Ia-3 In2O3 with 9.5×10²⁰ Sc atoms/cm³ occupying 3.12% of the In positions, periodic array of neutral dopants, site beside 6 O, at the undoped r2SCAN lattice, site symmetry 2 by r2SCAN meta-GGA (remark: not checked against measurements; another form is close in energy, and other methods may prefer it) => mean radius R_1 of the first coordination shell of Sc 2.148 Å, minimum nearest-neighbour distance of Sc 2.096 Å, maximum nearest-neighbor (NN) distance d_max of Sc 2.205 Å, off-centre displacement of scandium 0.00 Å, mean bond distance between the atom to be replaced and its first neighbours in the perfect host crystal 2.189 Å, average linear lattice expansion if the cell were free to relax -0.081 %
Sc-substituted ZnO (P63mc, Zn-site dopant fraction 6.25%, dopant concentration 2.6×10²¹ cm⁻³), neutral impurities periodically arranged on sites of 3m symmetry, cell dimensions from r2SCAN for the undoped crystal by r2SCAN meta-GGA (remark: not checked against measurements) => mean radius R_1 of the first coordination shell of Sc 1.988 Å, minimum nearest-neighbour distance of Sc 1.987 Å, maximum nearest-neighbor (NN) distance d_max of Sc 1.992 Å, off-centre displacement of scandium 0.05 Å, mean bond distance between the atom to be replaced and its first neighbours in the perfect host crystal 1.973 Å